With r2SCAN+rVV10, we obtain for Bi<sub>2</sub>Ge<sub>2</sub>Se<sub>5</sub> in P-3m1 a calculated electronic band gap of 0.3 eV. With GW (G₀W₀@r2SCAN), we obtain for BN in P6<sub>3</sub>/mmc a calculated electronic band gap of 5.7 eV. As measured, it has a band gap of 6.4 eV (hexagonal, approximate). Calculations on La2PdS5 in Pnma (no spin) with r2SCAN+rVV10 yield a calculated electronic band gap of 1.1 eV. Calculations on TcAs4 in C2/c with HSE yield a calculated electronic band gap of 0.9 eV.